Computed values

r²SCAN run on beta-WB [Cmcm], dilute La solute on W's site (remark: with a chemical potential of -0.35 eV for the replaced atom) finished: heat of solution from its element = 4.75 eV
r²SCAN run on L10 PtFe [P4/mmm, no. 123], dilute solid solution of scandium (remark: it replaces Fe; with a chemical potential of -0.43 eV for the replaced atom) finished: heat of solution from its element = -2.34 eV
r²SCAN run on MnCu3 [Pm-3m], dilute Si solute (remark: it replaces Cu; with a chemical potential of 0.0 eV for the replaced atom) finished: heat of solution from its element = -0.53 eV
r²SCAN run on Co2FeAl [Fm-3m], dilute Ir solute (remark: it replaces Co; with a chemical potential of -0.45 eV for the replaced atom) finished: heat of solution from its element = -1.05 eV
r²SCAN run on TiAlN2 [P4/mmm, no. 123], dilute solid solution of copper (remark: it replaces Al; with a chemical potential of -2.23 eV for the replaced atom) finished: heat of solution from its element = -0.70 eV
r²SCAN run on Hf4ScN5 [I4/m, no. 87], dilute O incorporated on the N sublattice (remark: with a chemical potential of -3.46 eV for the replaced atom) finished: heat of solution from its element = -4.72 eV
r²SCAN run on A15 AlMo3, dilute solid solution of tin (remark: it replaces Al; with a chemical potential of -1.03 eV for the replaced atom) finished: heat of solution from its element = 0.26 eV
r²SCAN run on Sn2CuSr [Cmcm, no. 63], dilute solid solution of bismuth (remark: it replaces Sn; with a chemical potential of -0.27 eV for the replaced atom) finished: heat of solution from its element = -0.11 eV
r²SCAN run on fcc Cu, dilute solid solution of tantalum (remark: it replaces Cu) finished: heat of solution from its element = 1.45 eV, heat of solution at saturation = 1.45 eV, change of volume = 8.2 Å³ per solute atom, strongest binding with a neighbouring vacancy = 0.10 eV
r²SCAN run on GaCoZr [P-62m, no. 189], dilute solid solution of tin (remark: it replaces Ga; with a chemical potential of -0.96 eV for the replaced atom) finished: heat of solution from its element = -0.66 eV
r²SCAN run on CoTiSi [Pnma, no. 62], dilute solid solution of arsenic (remark: it replaces Si; with a chemical potential of -1.37 eV for the replaced atom) finished: heat of solution from its element = -1.45 eV
r²SCAN run on Co2B [I4/mcm], dilute Sn solute (remark: it replaces Co; with a chemical potential of 0.0 eV for the replaced atom) finished: heat of solution from its element = 2.60 eV
r²SCAN run on Ta9Co2S6 [P-62m, no. 189], dilute N incorporated on the S sublattice (remark: with a chemical potential of -2.12 eV for the replaced atom) finished: heat of solution from its element = -1.65 eV
r²SCAN+rVV10 run on Bi8Se9 [R-3m, no. 166], dilute solid solution of manganese (remark: it replaces Bi; with a chemical potential of 0.0 eV for the replaced atom) finished: heat of solution from its element = -0.94 eV
r²SCAN run on CoFe2Ge [F-43m, no. 216], dilute solid solution of ruthenium (remark: it replaces Fe; with a chemical potential of -0.1 eV for the replaced atom) finished: heat of solution from its element = -0.51 eV
r²SCAN run on ZrAl3-type Pd3Mn, dilute solid solution of gold (remark: it replaces Pd; with a chemical potential of -0.09 eV for the replaced atom) finished: heat of solution from its element = -0.26 eV